{"formula": "ordered CdS0.5Se0.5", "sg": "P-4m2", "xc": "HSE12", "calculated direct gap E_g,dir [eV]": 2.007}